compound, case, functional, remark, result
amorphous In-Zn-O with In:Zn = 2:1, "O atom (bonded to 5 In; to 4 In without the defect; 3.37 Å from the defect) at interstitial H (charge +1; as a hydroxyl; nearest metals In at 2.6 Å, In at 2.7 Å, In at 3.0 Å, In at 3.1 Å and In at 3.1 Å)", LAK on r2SCAN geometries, such values missed their lab check; a learned potential made the glass; includes a lasting rearrangement of the glass, ¹⁷O QCC (C_Q) 1.07 MHz
amorphous 1:1:2 indium-gallium-zinc oxide, "O atom (bonded to 4 Zn; 3.53 Å from the defect) at an O vacancy (charge 0; the missing O was bonded to 1 In, 1 Ga and 2 Zn; nearest metals Zn at 1.8 Å, In at 1.9 Å, Zn at 1.9 Å, Ga at 2.5 Å and Zn at 3.4 Å)", HSE06 on r2SCAN geometries, "such values missed their lab check; a learned potential made the glass; the sign means little, as η is near 1", ¹⁷O QCC (C_Q) 0.65 MHz
amorphous 3:2:1 indium-gallium-zinc oxide, "O atom (neighbours Ga at 1.80 Å (which has 4 O), In at 2.15 Å (6 O), In at 2.22 Å (6 O); 2.6 Å from the defect) at an O vacancy (charge 0; the missing O was bonded to 1 In, 2 Ga and 1 Zn; nearest metals Ga at 1.8 Å, In at 1.8 Å, Zn at 2.5 Å, Ga at 2.5 Å and Ga at 3.5 Å)", LAK on r2SCAN geometries, such values missed their lab check; a learned potential made the glass, ¹⁷O QCC (C_Q) 5.16 MHz; asymmetry parameter η of the electric field gradient tensor 0.87
amorphous 2:1:1 indium-gallium-zinc oxide, "O atom (bonded to 1 In and 3 Zn at 1.89 to 2.25 Å), undefected host, quenched structure no. 8", r2SCAN, such values missed their lab check; a learned potential made the glass, ¹⁷O QCC (C_Q) 1.42 MHz; asymmetry parameter η of the electric field gradient tensor 0.36
low-density amorphous InGaZnO4 (5.53 g/cm³), "O atom (bonded to 1 In, 2 Ga and 1 Zn; 3.61 Å from the defect) at two interstitial H from a split H2 (charge 0; as one H on metal and a hydroxyl; the metals nearest to either H are Zn at 1.6 Å, Ga at 2.4 Å, Zn at 2.5 Å, Ga at 2.6 Å and Zn at 2.7 Å)", r2SCAN, such values missed their lab check; a learned potential made the glass, ¹⁷O QCC (C_Q) -3.32 MHz; asymmetry parameter η of the electric field gradient tensor 0.83
amorphous In-Ga-O with In:Ga = 1:5, "O atom (bonded to 1 In and 2 Ga; to 1 In and 1 Ga without the defect; 3.47 Å from the defect) at interstitial H (charge -1; as H on metal; nearest metals Ga at 1.7 Å, Ga at 1.8 Å, Ga at 2.7 Å, Ga at 3.2 Å and Ga at 3.2 Å)", HSE06 on r2SCAN geometries, such values missed their lab check; a learned potential made the glass; usually not the lowest form at this charge, ¹⁷O QCC (C_Q) 5.87 MHz
amorphous In-Ga-Zn oxide (In:Ga:Zn = 1:4:1), "O atom (bonded to 3 Ga; 3.48 Å from the defect) at interstitial H (charge -1; as H on metal; nearest metals Ga at 1.6 Å, Zn at 1.8 Å, Ga at 2.8 Å, Ga at 2.9 Å and Ga at 3.0 Å)", r2SCAN, such values missed their lab check; a learned potential made the glass; usually not the lowest form at this charge, ¹⁷O QCC (C_Q) 6.18 MHz; asymmetry parameter η of the electric field gradient tensor 0.38
amorphous In-Ga oxide (In:Ga = 3:1), "O atom (bonded to 3 In and 1 Ga; 2.97 Å from the defect) at an O vacancy (charge 0; the missing O was bonded to 2 In and 1 Ga; nearest metals In at 1.9 Å, In at 2.1 Å, Ga at 2.1 Å, In at 3.4 Å and In at 3.5 Å)", LAK on r2SCAN geometries, such values missed their lab check; a learned potential made the glass; it may ionize in a larger cell, ¹⁷O QCC (C_Q) -2.86 MHz
amorphous Ga-Zn-O with Ga:Zn = 5:1, "O atom (bonded to 2 Ga and 1 Zn; 3.01 Å from the defect) at an O vacancy holding one H (charge -1; as H on metal; the missing O was bonded to 3 Ga; nearest metals Ga at 1.5 Å, Ga at 1.5 Å, Ga at 1.8 Å, Ga at 3.3 Å and Ga at 3.5 Å)", LAK on r2SCAN geometries, such values missed their lab check; a learned potential made the glass; metals trap two of the electrons, ¹⁷O QCC (C_Q) 5.36 MHz
amorphous 10:1:1 indium-gallium-zinc oxide, "O atom (bonded to 3 In; 2.36 Å from the defect) at interstitial H (charge -1; as a hydroxyl; nearest metals In at 2.7 Å, In at 2.8 Å, Zn at 2.9 Å, In at 3.2 Å and In at 3.3 Å)", r2SCAN, "such values missed their lab check; a learned potential made the glass; it may ionize in a larger cell; metals trap two of the electrons, and in HSE06 such forms are almost never as stable as charge +1", ¹⁷O QCC (C_Q) 4.04 MHz; asymmetry parameter η of the electric field gradient tensor 0.86
amorphous In-Ga-O with In:Ga = 2:1, "O atom (bonded to 2 In and 2 Ga; 2.17 Å from the defect) at an O vacancy (charge +2; the missing O was bonded to 1 In and 2 Ga; nearest metals Ga at 2.1 Å, Ga at 2.2 Å, In at 2.3 Å, Ga at 3.2 Å and In at 3.5 Å)", LAK on r2SCAN geometries, such values missed their lab check; a learned potential made the glass, ¹⁷O QCC (C_Q) -2.18 MHz
amorphous In-Zn-O with In:Zn = 1:2, "O atom (bonded to 1 In and 2 Zn; to 1 In and 3 Zn without the defect; 3.06 Å from the defect) at an O vacancy holding one H (charge -1; as H on metal; the missing O was bonded to 4 Zn; nearest metals Zn at 1.7 Å, Zn at 1.7 Å, Zn at 1.9 Å, Zn at 2.3 Å and Zn at 3.2 Å)", r2SCAN, "such values missed their lab check; a learned potential made the glass; it may ionize in a larger cell; metals trap two of the electrons, and in HSE06 such forms are almost never as stable as charge +1", ¹⁷O QCC (C_Q) 3.90 MHz; asymmetry parameter η of the electric field gradient tensor 0.49